Y2PtIn3 in No. 25 | r²SCAN | wavelength of the dip in R(λ) 720 nm | reflectance at the dip 54 %
Ni3PtGa3Al in No. 146 | r²SCAN | wavelength of the dip in R(λ) 690 nm | reflectance at the dip 49 %
Ca3PdZn8 in No. 166 | r²SCAN | wavelength of the dip in R(λ) 750 nm | reflectance at the dip 68 %
CaNiPtSi2 in No. 119 | r²SCAN | wavelength of the dip in R(λ) 460 nm | reflectance at the dip 36 %
BaCuP in No. 187 | r²SCAN | wavelength of the dip in R(λ) 410 nm | reflectance at the dip 32 %
FeCoIr2Be2Si2 in No. 115 | r²SCAN | wavelength of the dip in R(λ) 460 nm | reflectance at the dip 43 %
NiCuAl in Cmcm | r²SCAN | wavelength of the dip in R(λ) 450 nm | reflectance at the dip 33 %
BaSrGaGe in No. 38 | r²SCAN | wavelength of the dip in R(λ) 450 nm | reflectance at the dip 40 %
Er2Au2In in No. 127 | r²SCAN | wavelength of the dip in R(λ) 480 nm | reflectance at the dip 45 %
NaLi3Ge2 in Pnma | r²SCAN | wavelength of the dip in R(λ) 450 nm | reflectance at the dip 22 %
Sr8PdGe2 in No. 12 | r²SCAN | wavelength of the dip in R(λ) 560 nm | reflectance at the dip 40 %
IrBe5 in No. 216 | r²SCAN | wavelength of the dip in R(λ) 620 nm | reflectance at the dip 11 %